First-principles data

According to r2SCAN, mullite-type Al₅O₉B has a largest electro-optic tensor element rij of 0.46 pm/V, a max. electro-optic FOM (n³r) of 1.88 pm/V and a max. EO figure of merit n³r/εr (εr parallel to the field) of 0.28 pm/V.